Relaxed structures from a DFT study of Mn on Al's site in AlN (P63mc)

They can include metastable forms, forms that only their symmetry keeps from distorting, and reference structures, such as a clean host or a free molecule. Many lattices were held, and may come from another functional. Learned potentials proposed many of the starting structures, and made any amorphous part.

A supercell with the defect (79 Al, 1 Mn and 80 N atoms, charge +2, net moment 2 μB), relaxed in HSE06:
160
Lattice="-12.4285 0 0 6.2142 -5.3817 9.9579 -1.5536 13.4542 0" pbc="T T T"
Al -12.482 1.811 0.019
Al -9.269 1.811 0.019
Al -6.2 1.805 0.002
Al -3.122 1.804 0.002
Al -10.874 4.485 0.004
Al -7.766 4.488 0.001
Al -4.661 4.491 0.005
Al -1.557 4.485 0.001
Al -12.428 7.156 0
Al -9.322 7.172 -0.001
Al -6.215 7.176 0.005
Al -3.106 7.171 0.001
Al -10.887 9.812 0.02
Al -1.542 9.811 0.019
Al -7.766 9.863 0.004
Al -4.663 9.862 0.004
Al -9.28 12.595 0.019
Al -3.149 12.595 0.019
N -10.875 -0.897 1.784
N -7.766 -0.893 1.895
N -4.661 -0.897 1.895
N -1.555 -0.894 1.895
N -9.318 1.792 1.896
N -6.215 1.793 1.899
N -3.106 1.793 1.898
N -0.004 1.792 1.895
N -10.875 4.481 1.901
N -7.769 4.482 1.901
N -4.66 4.484 1.904
N -1.553 4.483 1.899
N -9.323 7.176 1.9
N -6.215 7.176 1.909
N -3.104 7.176 1.901
N 0 7.175 1.899
N -10.877 9.864 1.897
N -7.77 9.868 1.903
N -4.658 9.868 1.903
N -1.551 9.864 1.897
Al -10.875 0.95 2.488
Al -7.757 0.904 2.503
Al -4.66 0.899 2.492
Al -1.564 0.904 2.504
Al -9.319 3.599 2.495
Al -6.212 3.59 2.491
Al -3.108 3.589 2.492
Al -0.003 3.599 2.495
Al -10.875 6.277 2.491
Al -7.77 6.277 2.487
Al -4.658 6.276 2.488
Al -1.553 6.276 2.491
Al -9.313 8.961 2.494
Al -6.214 8.971 2.488
Al -3.115 8.961 2.495
Al 0 8.956 2.502
Al -10.83 11.635 2.487
Al -1.599 11.635 2.487
Al -7.757 11.658 2.494
Al -4.671 11.658 2.494
N -9.333 -1.786 4.364
N -6.217 -1.791 4.391
N -3.104 -1.792 4.391
N 0.011 -1.786 4.365
N -7.769 0.897 4.391
N -4.66 0.897 4.39
N -1.553 0.897 4.391
N 1.553 0.885 4.365
N -9.323 3.583 4.392
N -6.215 3.587 4.395
N -3.106 3.587 4.393
N 0.001 3.584 4.39
N -7.773 6.277 4.395
N -4.656 6.279 4.396
N -1.552 6.278 4.393
N 1.553 6.278 4.393
N -9.324 8.973 4.394
N -6.214 8.976 4.395
N -3.104 8.974 4.394
N 0 8.97 4.391
Al -6.214 7.175 4.941
Al -7.768 -0.893 4.979
Al -4.66 -0.894 4.98
Al -1.553 -0.892 4.98
Al 1.553 -0.895 4.99
Al -9.32 1.792 4.981
Al -6.211 1.792 4.98
Al -3.109 1.794 4.982
Al -0.002 1.793 4.981
Al -7.769 4.478 4.972
Al -4.658 4.479 4.971
Al -1.552 4.482 4.979
Al 1.551 4.483 4.98
Al -9.328 7.176 4.972
Al -3.1 7.176 4.972
Al 0 7.172 4.981
Al -7.771 9.871 4.973
Al -4.657 9.871 4.973
Al -1.549 9.868 4.978
Al 1.549 9.868 4.977
N -6.212 -3.592 6.888
N -3.109 -3.592 6.888
N 0.001 -3.582 6.875
N 3.106 -3.583 6.874
N -7.77 -0.902 6.876
N -4.66 -0.9 6.88
N -1.552 -0.9 6.878
N 1.554 -0.895 6.878
N -6.215 1.791 6.88
N -3.107 1.794 6.883
N 0.003 1.791 6.877
N 3.105 1.792 6.878
N -7.767 4.487 6.889
N -4.662 4.488 6.889
N -1.553 4.483 6.881
N 1.554 4.484 6.881
N -9.318 7.176 6.889
N -6.214 7.175 6.858
N -3.11 7.176 6.889
N 0 7.176 6.883
Al -7.762 6.282 7.392
Al -4.666 6.282 7.392
Al -6.214 8.963 7.393
Al -6.214 -1.789 7.462
Al -3.107 -1.789 7.462
Al 0.001 -1.789 7.473
Al 3.105 -1.791 7.472
Al -7.769 0.894 7.465
Al -4.659 0.896 7.466
Al -1.552 0.897 7.467
Al 1.553 0.899 7.475
Al -6.214 3.577 7.46
Al -3.102 3.585 7.462
Al 0 3.585 7.467
Al 3.102 3.585 7.463
Al -1.55 6.274 7.46
Al 1.55 6.274 7.461
Al -3.098 8.976 7.459
Al 0 8.973 7.463
Al 3.098 8.976 7.459
N -4.661 -4.564 9.387
N -1.547 -4.481 9.364
N 1.553 -4.487 9.365
N 4.654 -4.481 9.363
N -6.206 -1.808 9.366
N -3.115 -1.809 9.367
N 0 -1.79 9.371
N 3.106 -1.791 9.369
N -4.659 0.893 9.369
N -1.556 0.899 9.369
N 1.554 0.903 9.373
N 4.661 0.894 9.367
N -6.214 3.581 9.365
N -3.116 3.603 9.368
N -0.001 3.591 9.371
N 3.116 3.602 9.368
N -7.7 6.319 9.387
N -4.729 6.32 9.387
N -1.568 6.277 9.367
N 1.567 6.277 9.367
Mn -6.215 7.175 9.93
Al 0 7.178 9.956
